Calculated properties

compound; symmetry; case; theory; remark; result
polar orthorhombic (Pca21) ZrO2 with Zn on 3.12% of the cation sites and compensating vacancies on 1.56% of the O sites; -; clamped to the polar phase's (111) plane at +2% biaxial strain, in its own lowest orientation, one quasi-random Zr31ZnO63 cell; r2SCAN+rVV10; not checked against measurements; energy relative to the polar Pca21 film 0.0 meV per formula unit
PtAl2; Fm-3m; Ga on Pt's site, rich limits set by the pure elements or spontaneous vacancies, ignoring other compounds; RPBE on r2SCAN geometries; not checked against measurements; "solution energy (Pt-rich, Ga from bulk Ga) 2.23 eV; solution energy (Al-rich, Ga from bulk Ga) -0.40 eV"
an O vacancy near the interface of monoclinic HfO2(001) on amorphous SiO2; -; 1.5 Å into the monoclinic HfO2 from interface 1; DFT (r2SCAN); "one site in one model; a metastable level in HSE06; the defect moves or rebonds away from this site; its rebonding leaves an atom further out short of a bond; the same calculation in HSE06 missed its lab check"; transition level above valence band of monoclinic HfO2 (+1/0) 2.97 eV
CO2(ads) → CO(ads) + O(ads) on Rh(111) at an O precoverage of 9.9 nm⁻²; -; 1.01 nm² cell; optB88-vdW//rev-vdW-DF2; "not checked against measurements; the layer rearranges into a higher form than its reference, and a lower one may exist; the search may have missed a lower arrangement of the layer"; reaction energy (each species adsorbed separately) 1.28 eV
pre-reactive complex for the protonolysis reaction Nb(CH3O)5 + HCl → Nb(CH3O)4Cl + CH3OH in the gas phase; -; singlet; ωB97X-D3(BJ); -; "H-O distance (bond that the reaction forms) 1.70 Å; H-O Mayer bond order (bond that the reaction forms) 0.07"
isolated slab with 6 metal-atom layers built from bulk ferroelectric Pca21 Hf0.5Zr0.5O2 in the (001) orientation; -; polar axis c, Hf and Zr in alternate planes, 1×2 cell, with 2 × (OH⁻ added on the positive face and H⁺ added on the negative face), doped with 1 Y for Hf and 1 interstitial H per 53 Å² cell, dopants in the outermost cation layer at the polarization's positive face; r2SCAN+rVV10; "not checked against measurements; includes a lasting rearrangement of the host; sensitive to the arrangement of H"; change on doping in the vacuum-level step (polarization's positive face minus polarization's negative face) -0.52 eV
NbSi2 (niobium disilicide); P6_222, no. 180; yttrium diffusion by exchange with a vacancy, on Nb's site, paired with a vacancy of Nb; DFT (r2SCAN); -; "Bader charge of Y (at the transition state) 1.38 e; magnetic moment of Y (at the transition state) 0 μB; relaxation volume (at the transition state) 16.5 Å³; shortest Y-Si distance (at the transition state) 2.69 Å; shortest Y-Nb distance (at the transition state) 3.21 Å"
reaction Hf(CH3)2Cp2* → Hf(CH3)Cp2* + CH3* on Hf/N-terminated HfN(100); -; -; harmonic transition-state theory on optB88-vdW//rev-vdW-DF2; the same calculation in rev-vdW-DF2 missed its lab check on barriers; "log10 of the backward rate constant in s⁻¹ (300 °C, per site at unit coverages) -0.5; log10 of the reaction probability per collision from the gas (300 °C) -0.7"
amorphous indium zinc oxide with an atomic In:Zn ratio of 2:1; -; "O atom (neighbours In at 2.16 Å (which has 3 O), In at 2.20 Å (5 O), In at 2.21 Å (6 O), In at 2.44 Å (5 O); 2.79 Å from the defect) at an O vacancy with one H 3.3 Å away (charge 0; as H on metal; the missing O was bonded to 1 In and 2 Zn; the metals nearest to the vacant site are In at 2.0 Å, In at 2.0 Å, In at 2.6 Å, In at 2.7 Å and In at 3.8 Å)"; LAK on r2SCAN geometries; "not checked against measurements; a learned potential made the glass; it may ionize in a larger cell; this form is never the stable one in HSE06"; "isotropic ¹⁷O hyperfine coupling -43.3 MHz; principal ¹⁷O hyperfine value (smallest in size) -33.5 MHz; principal ¹⁷O hyperfine value (middle in size) -33.9 MHz; principal ¹⁷O hyperfine value (largest in size) -62.6 MHz"
(Ga, P) co-doped rutile TiO2 with 1 Ga and 1 P on Ti sites in 16 formula units; -; lowest arrangement found, stress-free, space group P1, the ideal rutile cell's axes a ≤ b; PBEsol on r2SCAN+rVV10 geometries; "not checked against measurements; the rutile cell can't hold a distortion that may lower it"; "mean Born effective charge of Ti along a 5.73 e; mean Born effective charge of Ti along b 5.81 e; mean Born effective charge of Ti along c 7.18 e; mean Born effective charge of P along a 4.29 e; mean Born effective charge of P along b 4.05 e; mean Born effective charge of P along c 4.64 e"
amorphous InGaZnO_x (In/Ga/Zn molar ratio 2/1/3); -; "O atom (bonded to 2 In and 2 Zn; 3.43 Å from the defect) at an O vacancy holding one H (charge +1; as H on metal; the missing O was bonded to 3 In; nearest metals In at 2.1 Å, In at 2.2 Å, In at 2.6 Å, Ga at 2.7 Å and Ga at 3.2 Å)"; DFT (r2SCAN); "not checked against measurements; a learned potential made the glass; without the cell's charged background, about 0.2 eV higher per unit of positive charge; with the core hole its sign may differ"; "initial-state O 1s binding-energy shift (relative to its element's mean in the defect-free film) 0.06 eV; initial-state O 1s binding-energy shift (relative to the same atom without the defect) 0.04 eV"
MgO; Fm-3m; Ca on Mg's site next to a vacancy of Mg, in the lowest form on its migration path; hybrid DFT (HSE06); not checked against measurements; "relaxation volume (charge -2, Fermi level at the valence band top) 14.2 Å³; relaxation volume (charge -2, Fermi level at the conduction band bottom) -6.5 Å³"
NbN (niobium nitride); Fm-3m, no. 225; under a constant hydrostatic pressure of 8 GPa, in tension along [111], other stresses relaxed, stress and strain counted from the hydrostatic state; DFT (PBEsol); in r2SCAN the structure is unstable, or nearly so, even before it's strained; "true tensile stress (at 1% tensile strain) 1.99 GPa; true tensile stress (at 2.5% tensile strain) 5.23 GPa; true tensile stress (at 5% tensile strain) 11.2 GPa; true tensile stress (at 7.5% tensile strain) 16.3 GPa; true tensile stress (at 10% tensile strain) 20.5 GPa; true tensile stress (at 11.2% tensile strain) 21.2 GPa"
bare Cu(110); -; reaction SiH2Cl2 → SiH2Cl* + Cl* (dissociative adsorption), 1.08 nm² cell; RPBE//r2SCAN+rVV10; not checked against measurements; "adsorption energy before reaction (negative if bound) 0.37 eV; reaction energy (from the separated reactants to the product, at the best site found) -0.49 eV"
θ-alumina; -; F_O–Ga_Al, charge 0, spin 1/2, on the Al site with 4 O at a mean 1.77 Å and the O site with 3 Al at a mean 1.83 Å, about Cs symmetry, nucleus: O with 3 Al at 1.77 to 1.88 Å, 3.46 Å from the atom with the most spin, mean of 2 alike; DD-PBE0 on HSE06 geometries; this charge is never the stable one; "isotropic ¹⁷O hyperfine coupling a -9.86 MHz; axial ¹⁷O hyperfine coupling b (A∥ = a + 2b) -0.91 MHz; quadrupole coupling eQVzz/h of ¹⁷O 3.35 MHz; net spin on the atom (in its Voronoi cell) 0.009 electrons"
interstitial H in amorphous In2O3 (in cells of 150 atoms); -; 150-atom sample no. 6; HSE06 (relaxed in HSE06); "a learned potential made the glass; the activation energy is too high, to judge by measurements on In-Ga-Zn oxides"; long-range migration barrier from the deepest site (charge +1) 1.51 eV